Computed values

Formula; Space group; Method; Cell volume per atom [Å³ per atom]
MgPb3Te5Zn; R3m, rhombohedral; r²SCAN; 34.2